According to LDA (VWN), Na2LaBiSe2S2 [P2/m] (remark: doubtful: it includes the strain energy of another functional's geometry) has an excess enthalpy over a mechanical mixture of P2/m Na2LaBiS4 and P2/m Na2LaBiSe4 of 20.79 meV atom⁻¹.